Simulation summary

* K2SO3 (P-3m1): r2SCAN+SOC spin-splitting energy ΔE (VB) 0.00 meV, coefficient α of the SOC-induced valence-band spin splitting 0.00 eV Å, conduction-band spin splitting 0.00 meV, spin-splitting parameter α of the conduction band 0.00 eV Å
* Sr4Bi3F17 (P1): r2SCAN+SOC spin-splitting energy ΔE (VB) 0.00 meV, conduction-band spin splitting 29 meV, spin-splitting parameter α of the conduction band 0.13 eV Å